Q: What does DFT-PBEsol give for AlGa<sub>2</sub>InO<sub>6</sub> [R3, no. 146] (remark: doubtful)?
A: The harmonic average of the effective mass of holes over crystal directions is 1.601 mₑ.

Task: estimate the PBE+D3(BJ) result for MoSeTe [R3m, no. 160].
Answer: harmonic average of the effective mass of holes over crystal directions 1.061 mₑ, G<sub>H</sub> 37.35 GPa, modulus of elasticity (Hill average) 90.95 GPa, C<sub>11</sub> 158.7 GPa and C<sub>12</sub> 37.02 GPa

Task: estimate the DFT (LDA) result for Ca<sub>3</sub>AsPO<sub>8</sub> [R3m, no. 160] (remark: doubtful).
Answer: harmonic average of the effective mass of holes over crystal directions 2.283 mₑ

Q: What does DFT-PBE give for In<sub>2</sub>SiGeO<sub>7</sub> [Imma, no. 74]?
A: The harmonic average of the effective mass of holes over crystal directions is 4.459 mₑ, the G<sub>H</sub> is 81.22 GPa, the modulus of elasticity (Hill average) is 215.4 GPa, the highest Gamma-point phonon wavenumber of the calculated cell is 823.8 cm⁻¹, the Poisson's ratio ν<sub>H</sub> in the Hill approximation is 0.326 and the v<sub>L</sub> (polycrystal) is 6.998 km/s.

Q: What does DFT-PBE give for TiSn<sub>2</sub>SiO<sub>8</sub> [Immm, no. 71]?
A: The harmonic average of the effective mass of holes over crystal directions is 1.633 mₑ, the G<sub>H</sub> is 103.1 GPa, the modulus of elasticity (Hill average) is 263.8 GPa, the highest Gamma-point phonon wavenumber of the calculated cell is 778.1 cm⁻¹, the ΔE<sub>mix</sub> vs. Cmmm SnSiO<sub>4</sub> and Cmmm SnTiO<sub>4</sub> is 15.51 meV/atom and the Poisson's ratio ν<sub>H</sub> in the Hill approximation is 0.280.

Task: estimate the DFT (LDA) result for Na3As-type Na<sub>3</sub>Sb.
Answer: harmonic average of the effective mass of holes over crystal directions 0.203 mₑ

Task: estimate the DFT-PBE result for InAlO3 [Cm] (remark: doubtful).
Answer: harmonic average of the effective mass of holes over crystal directions 2.800 mₑ

Q: What does PW91 give for Cs2Te3 [Cmc21]?
A: The harmonic average of the effective mass of holes over crystal directions is 1.029 mₑ.

Task: estimate the PBE+D3 result for a two-dimensional structure of Ga<sub>2</sub>TeSe [P6<sub>3</sub>mc, no. 186] (1L nanosheet).
Answer: harmonic average of the effective mass of holes over crystal directions 0.191 mₑ

Task: estimate the DFT-PBE result for Mg4Zn4Te5Se3 [Pm].
Answer: harmonic average of the effective mass of holes over crystal directions 0.393 mₑ and ΔE<sub>mix</sub> vs. P3m1 MgZnSe<sub>2</sub> and P3m1 MgZnTe<sub>2</sub> 31.13 meV/atom

Task: estimate the TASK result for Zn<sub>3</sub>Mg<sub>5</sub>Se<sub>6</sub>Te<sub>2</sub> [P1, no. 1] (remark: doubtful).
Answer: harmonic average of the effective mass of holes over crystal directions 0.549 mₑ

Task: estimate the r²SCAN+rVV10 result for PbSnSSe [R3m] (remark: doubtful: the gap is so narrow that the bands may be inverted).
Answer: harmonic average of the effective mass of holes over crystal directions 0.101 mₑ

Q: What does PBE+D3(BJ) give for Zn<sub>2</sub>Mg<sub>2</sub>SeTe<sub>3</sub> [Pm, no. 6]?
A: The harmonic average of the effective mass of holes over crystal directions is 0.318 mₑ.

Task: estimate the GLLB-SC result for Si3SnC2 [P321].
Answer: harmonic average of the effective mass of holes over crystal directions 0.330 mₑ

Task: estimate the PBE+D3(BJ) result for PbF<sub>4</sub> [I4/mmm, no. 139] (remark: doubtful).
Answer: harmonic average of the effective mass of holes over crystal directions 3.898 mₑ

Task: estimate the DFT-PBE result for SnGeSi<sub>2</sub>O<sub>8</sub> [Immm, no. 71].
Answer: harmonic average of the effective mass of holes over crystal directions 1.357 mₑ